First-principles data

1. Ba8SrPt4 (P-1), neutral Ba interstitial, 26-atom cell, from the pure elements: r2SCAN meta-GGA defect formation energy 0.87 eV